{"formula": "V5Al4", "sg": "I4/mmm", "case": "-0.5% equibiaxial strain in (110)", "xc": "DFT-PBEsol", "mean atomic volume [Å^3/atom]": 13.9}
{"formula": "face-centered cubic Ru", "xc": "PBEsol+DMFT", "theoretical band gap [eV]": 0.00, "expt.": "Ru (phase not stated): band gap = 0 eV (a metal, no gap)"}